Simulation summary

r2SCAN + SOC run on BiCa4OSb (No. 107), electrons as charge carriers (remark: The undoped crystal's own electrons and holes change the coefficient by 10 μV/K or more up to 10¹⁸ per cm³ at 900 K, and the second set's often at heavier doping and lower temperature too. Those values hang on the gap, and on giving electrons and holes the same relaxation time. r2SCAN usually makes a gap too narrow. HSE06 gives these bands a gap of 1.09 eV) finished: thermoelectric power at 600 K and a carrier density of 1e+18 cm⁻³ = -443 μV K⁻¹, thermoelectric power at 600 K and a carrier density of 1e+19 cm⁻³ = -251 μV K⁻¹, thermoelectric power at 600 K and a carrier density of 1e+20 cm⁻³ = -103 μV K⁻¹
r2SCAN + SOC run on stannite copper zinc silicon sulfide, electrons as charge carriers finished: thermoelectric power at 600 K and a carrier density of 1e+18 cm⁻³ = -413 μV K⁻¹, thermoelectric power at 600 K and a carrier density of 1e+19 cm⁻³ = -224 μV K⁻¹, thermoelectric power at 600 K and a carrier density of 1e+20 cm⁻³ = -103 μV K⁻¹